Calculated properties

1. CoSi2 growth by thermal ALD from cobalt acetylacetonate, Co(acac)2, followed by SiCl4 and finally H2 on a CoSi2(110) surface terminated by both Co and Si, doses: 10 Pa for 2 s then 100 Pa for 10 s then 100 Pa for 10 s, with 5 s purges, acac: acetylacetonate: a mean-field microkinetic model on rev-vdW-DF2 (worse than guessing on published processes) (remark: this model missed its lab check; the model has no sink for the precursor's carbon, so any that stays limits growth; some by-products' volatility is assumed; saturation is unsure, as dense layers rebuild the surface; no growth of CoSi2, with solid SiO2 favoured; that may be false, as this functional puts deposition too far uphill; not yet steady) net per-cycle Co growth at 300 °C 0.00 atoms/nm², net per-cycle Si growth at 300 °C 0.0097 atoms/nm²